DFT results

HSE06 predicts that CaSnAs<sub>2</sub>O<sub>8</sub> (No. 15) has a computed band gap E<sub>g</sub> of 4.3 eV. Experimentally, SbSeI (Pnma) has an optical gap of 1.66 eV (single crystal, 300 K, optical transmission). HSE06 predicts that antimony selenoiodide (No. 62) has a computed band gap E<sub>g</sub> of 1.9 eV.